Simulation summary

In3AsSb2 in P3m1 by DFT-PBEsol (remark: doubtful) -> density of states within about 0.2 eV of the Fermi energy 0.040 states/eV per atom
Ti2CN in P-3m1, (10-10) surface, 10.4 Å film by DFT (LDA) -> density of states within about 0.2 eV of the Fermi energy 0.580 states/eV per atom
TaW, (100) thin film, thickness of about 8 Å, with substitution of the outermost Ta by Mo by DFT (LDA) -> density of states within about 0.2 eV of the Fermi energy 1.199 states/eV per atom
PtCu2Al2, (001) film, about 13 Å thick ({110} on the underlying tetragonal axes), with Ni for the outermost Cu by DFT-r2SCAN -> density of states within about 0.2 eV of the Fermi energy 0.299 states/eV per atom